Task: estimate the r2SCAN+D3 result for Al2 Sb1 Sc1 Te6 (Pm).
Answer: formation energy -0.62 eV per atom

Task: estimate the GGA-PBE result for half-Heusler NbIrSn.
Answer: formation energy -0.53 eV per atom

Task: estimate the r2SCAN+D4 result for P4 S13 (P1).
Answer: formation energy -0.09 eV per atom

Task: estimate the r²SCAN result for Hf2VN3 (P-3m1).
Answer: formation energy -1.69 eV per atom

Task: estimate the r2SCAN+U result for chromium vanadium oxide (CrV5O10) (P-1).
Answer: formation energy -2.50 eV per atom

Q: What does PBE+U give for rock-salt MnO (Fm-3m)?
A: The formation energy is -1.99 eV per atom.
In experiments on it, the formation enthalpy is -90.8 kcal/mol (298 K).

Task: estimate the r²SCAN result for Br3 Cd1 Cs2 I1 (P4/nmm).
Answer: formation energy -1.59 eV per atom

Task: estimate the r²SCAN result for B2 La1 Lu1 O6 (R-3).
Answer: formation energy -3.31 eV per atom